Calculated properties

According to DFT-r2SCAN, the (100) surface of Sr2O5I (space group C2) (13.6 Å film) has a γ_surf of 0.98 J m-2.

At the DFT (LDA) level, a neutral carbon interstitial (C_i) in Ca6Ag16N (space group Im-3m) (supercell of 46 atoms) shows an average DOS within approximately ±0.4 eV of the Fermi level of 0.385 states/eV per atom.

According to HSEsol, a (100)-oriented surface of AgZnPO4 (space group I-4) (5.1 Å thick layer) (remark: doubtful: it includes the strain energy of another functional's geometry) has a γ_surf of 0.58 J m-2.

At the DFT-PBEsol level, a neutral Ti vacancy in ZrTi2N3 (space group I4/mmm) (30-atom cell) shows an average DOS within approximately ±0.4 eV of the Fermi level of 0.301 states/eV per atom.

At the DFT-PBEsol level, ordered Sn0.6Ge0.4 (space group Cm) shows a heat of formation of 0.07 eV/atom.

At the HSE06+D3(BJ) level, neutral tellurium on the selenium site (Te_Se) (site 2 of 3) in ordered InTe0.5Se0.375S0.125 (space group P3m1) (supercell of 48 atoms) shows a calculated largest energy gap near the Fermi level of 0.436 eV and a calculated energy of the lowest unoccupied state relative to the highest occupied state of 0.436 eV.

At the DFT-PBEsol level, Sc6Ir3RhCu2 (space group Cm) shows a heat of formation of -0.78 eV/atom.

According to GAM, a (010)-oriented surface of Ba4GeBr4 (space group C2/m) (9.5 Å thick layer) has an ionization energy of 2.55 eV.

According to DFT (LDA), a (100)-oriented surface of NpCu2Ge2 (space group I4/mmm) (4.0 Å thick layer) has a work function Φ of 4.42 eV.

At the DFT-HSE06 level, Mg4CuSe5 (space group Immm) (remark: doubtful: it includes the strain energy of another functional's geometry) shows a heat of formation of -1.08 eV/atom.

According to MACE-MPA-0+D3(BJ) (machine-learned potential), ordered BeGe0.5Si0.5AsP (space group P1) has a heat of formation of -0.25 eV/atom.

According to BLYP, Ni4Co3In3 (space group P2/m) has a net spin moment of 0.59 μB/atom.

According to HSE12, a neutral iron monovacancy (V_Fe) (site 3 of 3) in Li4NbFe3O12 (space group P2) (supercell of 40 atoms) (remark: not the ground state; doubtful) has a calculated largest energy gap near the Fermi level of 1.132 eV, a calculated energy of the lowest unoccupied state relative to the highest occupied state of 1.132 eV, a net spin magnetisation per cell of 10 μB and a largest on-site spin moment of 2.901 μB.

According to DFT-r2SCAN, a neutral Cd vacancy (site 2 of 2) in Cd3ZnO4 (space group Cmmm) (32-atom cell) has a net spin magnetisation per cell of 1.94 μB and a largest on-site spin moment of 0.187 μB.

According to DFT-r2SCAN, a neutral Ge vacancy (site 4 of 5) in Ge5Se2Te3 (space group Cm) (30-atom cell) has a mean outward relaxation of the nearest neighbours around the defect of 0.015 Å and a maximum atomic displacement in the host lattice of 0.187 Å.

At the EV93 level, a neutral zinc monovacancy (V_Zn) (site 2 of 5) in RhZn15 (space group P312) (supercell of 48 atoms) shows an average DOS within approximately ±0.4 eV of the Fermi level of 0.262 states/eV per atom.